Simulation summary

We ran optB88-vdW//rev-vdW-DF2 on SiF2N(CH3)2(a) → SiFN(CH3)2(a) + F(a) on the Si-terminated (112) face of the tetragonal polymorph of MoSi2 (remark: not checked against measurements; the surface itself rearranges) and found that its energy of reaction with all species adsorbed separately is 0.20 eV.
When the reaction RuO4 → RuO3* + O* at a full inhibitor layer of N,N-dimethylaniline (bound by PhNMe2 → C8H10N* + ½ H2; 2.2 per nm²), less one molecule per cell, on bare TiN(100) (1.78 nm² cell) is calculated with optB88-vdW//r2SCAN+rVV10 (remark: not checked against measurements; its electronic state is in doubt; other bonds change too), the reaction energy from the separated reactants to the adsorbed products is -8.20 eV.